DFT results

m-phase ZrO2 (P21/c) with a titanium content of 9.38% of all cations (stress-free, one quasi-random Zr29Ti3O64 cell) was studied in r2SCAN (remark: not checked against measurements), where its calculated band gap (counting any defect levels) equals 3.40 eV.
The etch step (*O)3SiH + HF(g) + H2O(g) → (*O)3SiF + H2(g) + H2O(g) (HF replacing H, with H2O as the proton's relay) on low-cristobalite SiO2(101) carrying 4.9 single silanol (≡Si–OH) sites per nm² (1.63 nm² cell) was studied in r2SCAN+rVV10, where its zero-point correction to the activation barrier (from the adsorbed state) equals -0.02 eV, its zero-point correction to the transition-state energy (relative to the separated reactants) equals 0.17 eV, its zero-point correction to the co-adsorption energy of both molecules before reaction equals 0.19 eV and its zero-point correction to the reaction energy (from the separated reactants to the separated products) equals -0.14 eV.
the aqueous reaction with reactants HF and SiH(GeH3)2(SiH3) and products SiHF(GeH3)2 and SiH4 (undissociated molecules at 1 mol/L in pure water, no explicit solvent) was studied in PBE0-D3(BJ)/SMD//B3LYP-D4 (remark: checked against only a few measurements; the continuum hydrates HF too weakly), where its Gibbs energy of reaction at 25 °C equals -72.3 kJ/mol.
The reaction Ru(tmm)(CO)3 → C7H5O3Ru* + H* (by C-H scission; Ru(tmm)(CO)3 = tricarbonyl(trimethylenemethane)ruthenium) at a full inhibitor layer of aniline (bound by aniline → C6H6N* + ½ H2; 2.0 per nm²), less one molecule per cell, on pristine Co(0001) (1.47 nm² cell) was studied in r2SCAN+rVV10 (remark: not checked against measurements; other bonds change too; the inhibitors move aside, over an unknown barrier), where its reaction energy (from the separated reactants to the adsorbed products) equals -3.02 eV.
gaseous TiCl (name: titanium monochloride) was studied in ωB97M-V without VV10//ωB97X-D3(BJ), where its dipole moment equals 4.26 D.
Within RPBE, SiH3 on clean Ir(111) (coverage 0.98 per nm², reacted: split into SiH (on Ir) and 2 × H (on Ir), 2 Si-H bonds opened) (remark: the same calculation in r2SCAN+rVV10 missed its lab check; other products may be lower) is found to have a reactive adsorption energy from the gas (negative if exothermic) of -3.86 eV.
Be substituting for Cu at the unstable stacking fault for 1/2[1-10] slip on (110) in Cu in Fm-3m was studied in r2SCAN (remark: not checked against measurements), where its segregation energy (on the site nearest the fault plane, negative if bound) equals -0.335 eV.
Within r2SCAN on r2SCAN+rVV10 geometries, a free-standing ZrO2 slab (parent phase: polar orthorhombic Pca21, orientation: (101), cation layers: 8) (polar axis c, with 1 × (F⁻ added on the positive face and O replaced by F on the negative face) per 37 Å² cell) (remark: not checked against measurements) is found to have a surface energy (mean of both faces, relative to the crystal and free HF and H2O at 0 K) of 0.99 J/m², an energy relative to the bulk monoclinic (P21/c) phase and free HF and H2O at 0 K of 336.9 meV per cation, an energy of the crystal that it was cut from relative to the bulk monoclinic (P21/c) phase of 50.0 meV per cation, an energy change from the bare film (per pair of charges put on the faces, taking up HF and giving off H2O, negative if favorable) of -4.209 eV and a vacuum level at the polarization's positive face minus that at its negative face of -0.67 eV.
cobalt interstitial in amorphous HfSiO4 (mean over cells' lowest sites) was studied in DD-PBE0 on r2SCAN geometries (remark: not checked against measurements; a learned potential made the glass), where its transition level above valence band (+3/+2) equals 1.29 eV, its transition level above valence band (+2/+1) equals 4.71 eV and its transition level above valence band (+1/0) equals 5.71 eV.
Within r2SCAN, a Ga atom (neighbours O at 1.81, 1.87, 1.89 and 1.90 Å; nearest metal Ga at 2.97 Å; 2.11 Å from the defect) at an O vacancy (charge +2; the missing O was bonded to 2 In and 1 Ga; nearest metals Ga at 2.1 Å, In at 2.4 Å, In at 2.8 Å, Ga at 3.5 Å and In at 3.8 Å) in amorphous InGaZnO4 (cooled at 270 K/ps) (remark: such values missed their lab check; a learned potential made the glass; includes a lasting rearrangement of the glass) is found to have a quadrupole coupling C_Q of ⁷¹Ga of 36.6 MHz and a field-gradient asymmetry η of 0.38.
the GeClI⁻ + Cl dissociation channel of electron attachment to an isolated GeCl2I molecule was studied in r2SCAN-D4//ωB97X-D3(BJ) (remark: not checked against measurements), where its thermochemical threshold energy at 0 K equals 0.52 eV.
A surface Hf atom (bonded to 6 O, and to F of the adsorbate; 1.7 Å below the adsorbate-free surface's top heavy atom; Hf-O 2.12 to 2.26 Å, Hf-adsorbate F 1.97 Å; one of 2 alike) beside reacted NF3 (split into FN (on O) and 2 × F (on Hf)) on HfO2(-111) (monoclinic, hydroxylated, 2.3 terminal OH nm⁻² + 2.3 bridging OH nm⁻²) (coverage 0.76 per nm²) was studied in r2SCAN ΔSCF on r2SCAN+rVV10 geometries (remark: its lab check passed, but had no case like this; its calibration, in a metal, may not carry over; other products may be lower; less sure for a transition metal in a compound), where its core-level Hf 4f7/2 binding energy (from the vacuum level of the adsorbate-free surface, calibrated to one measured line) equals 21.37 eV.
Within LDA, polar orthorhombic (Pca21) Hf0.5Zr0.5O2 with N on 3.12% of the anion sites and compensating vacancies on 1.56% of the O sites (stress-free, one quasi-random Hf16Zr16O61N2 cell) (remark: not checked against measurements) is found to have a lattice constant a of 5.194 Å, a lattice constant b of 4.999 Å and a lattice constant c of 5.033 Å.
An O atom (neighbours In at 2.06 Å (which has 5 O), In at 2.07 Å (6 O), In at 2.10 Å (6 O)) in indium gallium oxide (amorphous, 3 In per 1 Ga) (defect-free, quenched sample 4, 1 eV broadening, energy scale calibrated to ZnO's measured peak) was studied in r2SCAN with half a core hole (remark: not checked against measurements; a learned potential made the glass), where its peak cross-section of the O K-edge absorption (1st of 2 peaks) equals 1.10 Mb and its peak cross-section of the O K-edge absorption (2nd of 2 peaks) equals 1.00 Mb.
Ni(CO)4 adsorbed at the Ni-terminated (100) face of δ-Ni2Si, with axes b < a < c was studied in RPBE//rev-vdW-DF2 (remark: the same calculation in rev-vdW-DF2 missed its lab check; some starts fell apart, so it may be short-lived), where its adsorption energy (negative if bound) equals -0.99 eV and its formation energy (against Ni(s), CH4(g), H2O(g) and H2(g)) equals 7.23 eV.
The point defect In_C in diamond (C) (charge -1, no free-carrier scattering, 1e20 defects/cm³) was studied in r2SCAN + T-matrix and Boltzmann transport (remark: this method missed its lab check on dopants that give free carriers), where its mean phonon-defect scattering rate (4 THz) equals 9.7 ns⁻¹, its mean phonon-defect scattering rate (6 THz) equals 1100 ns⁻¹, its mean phonon-defect scattering rate (8 THz) equals 130 ns⁻¹, its mean phonon-defect scattering rate (12 THz) equals 64 ns⁻¹, its mean phonon-defect scattering rate (16 THz) equals 110 ns⁻¹ and its mean phonon-defect scattering rate (24 THz) equals 120 ns⁻¹.
Within HISS, a near-interface C–H complex (C on the Si site) in SiO2/Si(001) (3.8 Å into the Si from interface 1) (remark: one site in one model; not checked against measurements) is found to have a binding energy (positive if bound) relative to a free H atom (charge 0 before and after) of 2.02 eV, a binding energy (positive if bound) relative to a free H atom (Fermi level at the VBM of Si) of 2.02 eV, a binding energy (positive if bound) relative to a free H atom (Fermi level at mid-gap of Si) of 2.02 eV and a binding energy (positive if bound) relative to a free H atom (Fermi level at the CBM of Si) of 2.10 eV.
Within LC-ωPBE-D3(BJ)/SMD//B3LYP-D4 with no outer waters, [Y(H2O)8]^3+ + NH2OH <=> [Y(NH2OH)(H2O)7]^3+ + H2O (aqueous) (ligand, in any protonation state: hydroxylamine) (remark: the same calculation in ωB97M-V/SMD missed its lab check; the method's mean absolute error on like measurements is 8.8 log units) is found to have a log10 of the binding constant at 25 °C of 0.8.
the elementary step CH4* + * → CH3* + H* on θ-CuAl2(001) with Al termination was studied in r2SCAN+rVV10//rev-vdW-DF2 (remark: not checked against measurements), where its reaction energy (each species adsorbed separately) equals 0.29 eV.
Within r2SCAN, an O atom (bonded to 1 In, 1 Ga and 1 Zn; 3.74 Å from the defect) at interstitial H (charge -1; as a hydroxyl; nearest metals In at 2.6 Å, In at 2.6 Å, In at 2.8 Å, Zn at 3.1 Å and In at 3.2 Å) in amorphous oxide with a metal composition of In:Ga:Zn = 2:2:1 (remark: not checked against measurements; a learned potential made the glass; metals trap two of the electrons, and in HSE06 such forms are almost never as stable as charge +1; includes a lasting rearrangement of the glass; without the cell's charged background, about 0.2 eV higher per unit of positive charge; with the core hole its sign may differ) is found to have an initial-state O 1s binding-energy shift (relative to its element's mean in the defect-free film) of 0.17 eV and an initial-state O 1s binding-energy shift (relative to the same atom without the defect) of 0.01 eV.
Within ωB97M(2) with measured sublimation enthalpies and rev-vdW-DF2's formation energy of the solid, the reaction Ni(acac)2(g) + 2 SiH3Cl(g) → NiSi2(s) + 2 CH3C(O)CHCCH2(g) + H2(g) + 2 HCl(g) + 2 H2O(g) (acac: acetylacetonate) (remark: the same calculation in ωB97M-V missed its lab check) is found to have a reaction enthalpy at 298 K of 3.75 eV.
the aqueous cleavage of the Si-Si bond of SiH2(OH)-Si(OH)3 (a cluster model of silicon) by HF2⁻ (3 further explicit waters, etchant at 1 mol/L, associative path) was studied in ωB97M-V/C-PCM//B3LYP-D4 (remark: this method missed its lab check), where its Gibbs energy of the reactant complex relative to the separated reactants (25 °C) equals -0.3 kJ/mol, its Gibbs energy of the first transition state relative to the separated reactants (Si-F forms and H transfer, 25 °C) equals 54.7 kJ/mol, its Gibbs energy of the first intermediate relative to the separated reactants (adduct, 25 °C) equals -0.4 kJ/mol, its Gibbs energy of the second transition state relative to the separated reactants (Si-F forms, 25 °C) equals 73.0 kJ/mol, its Gibbs energy of the second intermediate relative to the separated reactants (adduct, 25 °C) equals 37.9 kJ/mol and its Gibbs energy of the third transition state relative to the separated reactants (Si-Si breaks, 25 °C) equals 72.0 kJ/mol.
An O atom (bonded to 2 In and 2 Zn at 1.95 to 2.14 Å) in amorphous oxide with a metal composition of In:Ga:Zn = 1:3:2 (defect-free, quenched sample 2) was studied in r2SCAN (remark: such values missed their lab check; a learned potential made the glass), where its quadrupole coupling C_Q of ¹⁷O equals -2.23 MHz and its field-gradient asymmetry η equals 0.72.
the Ni⁻ + I channel of DEA to gaseous NiI was studied in PBE0-D3(BJ)//ωB97X-D3(BJ) (remark: not checked against measurements; includes a large, rough spin-orbit shift), where its thermochemical threshold energy at 0 K equals 1.85 eV.
an isolated neutral Kr–Bi atom pair (lowest electronic state found, positive if the Bi end is positive) was studied in scalar-relativistic r2SCAN, where its dipole moment (3.75 Å apart) equals -0.29 D.
Within PBE0-D3(BJ)//ωB97X-D3(BJ), the gas-phase dissociation Ti(MeCp)Cl3 → TiCl3 + MeCp (remark: not checked against measurements) is found to have a bond dissociation energy at 0 K of 3.10 eV.
the reaction Al(CH3)Br* → AlBr* + CH3* on Al-terminated Al3Ta(110) was studied in harmonic transition-state theory on rev-vdW-DF2 (remark: this method missed its lab check on barriers; the saddle has no imaginary mode on a rigid slab), where its log10 of the forward rate constant in s⁻¹ (200 °C) equals 4.8, its log10 of the forward rate constant in s⁻¹ (300 °C) equals 6.2 and its log10 of the forward rate constant in s⁻¹ (400 °C) equals 7.1.
Within r2SCAN+SOC + Boltzmann transport with a constant relaxation time, TlMo6S8 in R-3 (r2SCAN structure) (remark: the same calculation in r2SCAN missed its lab check on Hall coefficients for a constant mean free path) is found to have an ordinary weak-field Hall coefficient at 295 K (negative if electron-like) (field along a) of -13.3 ×10⁻¹⁰ m³/C, an ordinary weak-field Hall coefficient at 295 K (negative if electron-like) (field along c) of -9.61 ×10⁻¹⁰ m³/C and an ordinary weak-field Hall coefficient at 295 K (negative if electron-like) (averaged over directions) of -12.1 ×10⁻¹⁰ m³/C.
a shorted capacitor of tetragonal (P4mm) PbTiO3 (001) between TiN(001) electrodes (16 cation planes thick, ending in TiO2 below and PbO above, rock-salt TiN strained to fit the film, abrupt single-domain model, polarized away from the top interface, at the interface that the polarization points away from) was studied in r2SCAN+rVV10 (remark: not checked against measurements; the electrode is strained by up to 8.1%), where its distance from the film's outermost cations to the electrode's first plane equals 2.94 Å, its buckling of the electrode's first plane equals 0.90 Å, its Bader charge of the nearer half of the electrode equals 3.21 e/nm², its mean Bader charge of the film's outermost O equals -1.21 e and its greatest height of the film's O beyond its outermost cations equals 0.61 Å.
gaseous SnBr3 was studied in ωB97M-V//PBE0-D3(BJ), where its ground-state spin multiplicity equals 2.
Within DD-PBE0 on HSE06 geometries, the Va_Si–F_C center in 4H-SiC (4H polytype, charge +2, spin 3/2, on the hexagonal site of Si and the quasi-cubic site of C, about Cs symmetry, nucleus: C with 3 Si at 1.84 to 1.85 Å, with the most spin, mean of 3 alike) (remark: a state with opposed spins is lower; not HSE06's ground state) is found to have an isotropic ¹³C hyperfine coupling a of 32.1 MHz, an axial ¹³C hyperfine coupling b (A∥ = a + 2b) of 21.1 MHz and a net spin on the atom (in its Voronoi cell) of 0.750 electrons.
gaseous AlMe3(AsH3)⁺ (doublet, cation of: (arsine)trimethylaluminium) was studied in ωB97X-D3(BJ), where its largest C-Al-C angle equals 138 degrees.